a-SiO2 (4.1 OH/nm²), C atom (in C4H11O3Si; bonded to 3 H and C; one of 2 alike) of the adsorbed product of the step O-Si(OEt)3* + H2O → O-Si(OH)(OEt)2* + EtOH (earlier: Si(OEt)4 binds at O-H and loses OEt as EtOH), adsorbed at a surface density of 0.69 × 10¹⁴ per cm²; r²SCAN ΔSCF on r²SCAN+rVV10 geometries (remark: not checked against measurements; one small patch, and a learned potential made the glass; the surface is metastable, as it has a lower form; the product may have lower forms); core-level C 1s binding-energy shift (relative to C bonded to 3 H and C in gaseous Si(OEt)4): 0.08 eV; initial-state part of the C 1s shift (relative to C bonded to 3 H and C in gaseous Si(OEt)4): 0.47 eV; final-state (screening) part of the C 1s shift (relative to C bonded to 3 H and C in gaseous Si(OEt)4): -0.39 eV
clean MgO(100) surface, C atom (bonded to 2 O, and to O of the surface) of intact adsorbed CO2, adsorbed at a surface density of 0.71 × 10¹⁴ per cm²; r²SCAN ΔSCF on r²SCAN+rVV10 geometries (remark: not checked against measurements; less sure, as electrons probably drifted into a level that the hole pulls down); C 1s binding energy shift relative to C bonded to 2 O in gas-phase CO2: -3.79 eV; C 1s core-level shift minus its initial-state part, relative to C bonded to 2 O in gas-phase CO2: -2.47 eV